At the DFT (r2SCAN) level, a (110) thin film of Cu1 Ir1 Ti4 (approximately 8 Å thick, with Ag on the outermost Cu sites) (remark: doubtful) shows a work function φ of 4.2 eV.

At the r2SCAN+SOC level, the Sn_Hf defect in Hf1 N2 Sc1 [P4/mmm, tetragonal] (substituted fraction x = 1/8) (remark: doubtful: it includes the strain energy of another functional's geometry) shows an energy of substitution of 6.6 eV.

At the PBEsol+D3 level, the (010) facet of F2 H3 K5 [C2/m, monoclinic] (7.7 Å slab) shows a surface energy γ of 0.5 J/m2.

At the hybrid DFT (HSE06) level, the (010) facet of Ba3 Ge2 In2 [Immm, orthorhombic] (10.1 Å slab) (remark: doubtful: it includes the strain energy of another functional's geometry) shows a surface energy γ of 0.6 J/m2.

According to DFT (PBEsol), CuAg2InP2O8 [C2/m] (remark: doubtful: the cell and its end members may not have kept one structure) has a mixing enthalpy with respect to C2/m Ag3InP2O8 and C2/m Cu3InP2O8 of -23.91 meV per atom.

According to BEEF-vdW, the neutral Vac_Pd defect (site 3 of 4) in Cr1 Cu2 Pd9 [P4/mmm, tetragonal] (pure-element reservoirs, 48-atom supercell) (remark: not the ground state; doubtful: it includes the strain energy of another functional's geometry) has a defect formation enthalpy ΔHf of 0.7 eV.

At the DFT (LDA) level, Co2 Ge1 Si1 W1 [Cmcm, orthorhombic] shows a DOS near EF (about ±0.4 eV) of 0.775 states/eV per atom and a mixing enthalpy with respect to I4/mmm Co2WSi2 and I4/mmm Co2WGe2 of 9.366 meV per atom.

At the rev-vdW-DF2 level, Br6 H1 Os1 [C2/m, monoclinic] shows a ΔEf of -0.4 eV atom⁻¹.

At the DFT (r2SCAN) level, the (110) facet of orthorhombic Ti3Sn (15.0 Å slab) shows a surface energy γ of 1.7 J/m2.

According to DFT (PBEsol), the (100) facet of Cl1 Mn1 O3 Sr2 [P4/nmm, tetragonal] (3.9 Å slab) has a surface energy γ of 0.7 J/m2.

According to hybrid DFT (HSE06), the Sb_Ir defect in Ge4 Ir1 [P3121, trigonal] (substituted fraction x = 1/6) (remark: doubtful: it includes the strain energy of another functional's geometry) has an energy of substitution of 4.1 eV.

At the r2SCAN+rVV10 level, Cu1 F6 Mg1 Na1 [P312, trigonal] (remark: doubtful) shows a hole effective mass (harmonic mean over directions) of 6.291 m_0.

According to DFT (r2SCAN), Al7 Au2 Sr3 [C2/m, monoclinic] has an a-axis length of 10.03 Å, a b of 5.792 Å and a unit cell dimension c of 9.581 Å.

According to GAM, a neutral Cu-on-Ti antisite (site 2 of 3) in Ti5CuAl4 [P4/mmm] (40-atom cell) has a DOS near EF (about ±0.4 eV) of 0.915 states/eV per atom.

According to DFT (PBEsol), the Ge_Pt defect in Al1 Cu1 Pt2 [P4/mmm, tetragonal] (substituted fraction x = 1/16) has a DOS near EF (about ±0.4 eV) of 0.281 states/eV per atom.

At the DFT (PBEsol) level, the (001) facet of Mo1 Ni2 [I4/mmm, tetragonal] (21.5 Å slab) shows a DOS near EF (about ±0.2 eV) of 1.053 states/eV per atom.